At the DFT (PBEsol) level, interstitial H at the coincidence interface of RuAl(110) with N-terminated TiN(111) (one solute atom per 1.64 nm², matched at 13:21 surface cells, rotated by 11.3°, TiN strained by 1.7% and -1.2%) (remark: not checked against measurements; an idealized interface, with no sites tried inside the TiN) shows an energy of the solute at its most stable segregation site minus that at an interstitial site in bulk RuAl of -0.24 eV.

At the RPBE level, interstitial O at the Σ5 (310)[001] symmetric tilt grain boundary in CsCl-type RuAl (one solute atom per 0.84 nm²) (remark: not checked against measurements) shows an energy of the solute at its most stable segregation site minus that at an interstitial site in bulk RuAl of -1.73 eV.